r2SCAN meta-GGA gives the (111) surface of YPaO4 (space group I41/amd) a surface energy γ of 1.13 J/m^2.
r2SCAN meta-GGA gives TaZn3(110) surface (space group Pm-3m, #221) a surface energy γ of 2.24 J/m^2.
r2SCAN meta-GGA gives the (001) surface of GeSiO4 (space group P2/c) a surface energy γ of 1.62 J/m^2.
r2SCAN+rVV10 gives a (001) slab of wilkmanite (Ni3Se4) a surface energy γ of 0.54 J/m^2.
r2SCAN meta-GGA predicts that FeNiPt(10-11) surface (space group P3112, #151) has a surface energy γ of 2.22 J/m^2.
r2SCAN meta-GGA predicts that C54-TiSi2(001) surface has a surface energy γ of 2.00 J/m^2.
r2SCAN+rVV10 gives PdSeS(001) surface (space group P212121, #19) a surface energy γ of 0.24 J/m^2.
r2SCAN meta-GGA gives the (212) surface of TiNiPt2 (space group P4/mmm) (no spin) a surface energy γ of 2.31 J/m^2.
r2SCAN+D4 gives SbTeI(20-1) surface (space group C2/m, #12) a surface energy γ of 0.12 J/m^2.
r2SCAN meta-GGA predicts that Ca3Mg6Si5(10-11) surface (space group P63/m, #176) has a surface energy γ of 0.99 J/m^2.
r2SCAN meta-GGA gives the (0001) surface of CoFe3Al8N12 (space group P3m1) a surface energy γ of 1.46 J/m^2.
r2SCAN meta-GGA predicts that Sr2PtAs2(031) surface (space group Immm, #71) has a surface energy γ of 0.69 J/m^2.
r2SCAN+U predicts that ZnNiMnF6(210) surface (space group P42nm, #102) has a surface energy γ of 0.74 J/m^2.
r2SCAN meta-GGA gives KNaMg2H2F4(100) surface (space group Immm, #71) (another cut) a surface energy γ of 1.01 J/m^2.
r2SCAN meta-GGA gives RbZn2Sb2(01-11) surface (space group P-3m1, #164) a surface energy γ of 0.28 J/m^2.
r2SCAN meta-GGA gives PtSnO4(201) surface (space group P2/m, #10) (remark: may be polar) a surface energy γ of 1.53 J/m^2.
r2SCAN meta-GGA gives MgIn(310) surface (space group I41/a, #88) a surface energy γ of 0.55 J/m^2.
r2SCAN meta-GGA predicts that KCdP3(001) surface (space group P212121, #19) has a surface energy γ of 0.38 J/m^2.
r2SCAN+rVV10 gives the (02-21) surface of Al3AsSe3 (space group R3m) a surface energy γ of 0.74 J/m^2.
r2SCAN meta-GGA gives MnFeGe2(10-1) surface (space group P21, #4) a surface energy γ of 1.02 J/m^2.
r2SCAN+rVV10 gives Nd2AlTiO5N(12-1) surface (space group P21/m, #11) a surface energy γ of 1.76 J/m^2.
r2SCAN meta-GGA gives K2GeH2(01-2) surface (space group P-1, #2) a surface energy γ of 0.14 J/m^2.
r2SCAN meta-GGA predicts that Ti4Ge3SiO16(110) surface (space group P-42m, #111) has a surface energy γ of 1.10 J/m^2.
r2SCAN meta-GGA predicts that BeIn4Se7(101) surface (space group C2, #5) has a surface energy γ of 0.38 J/m^2.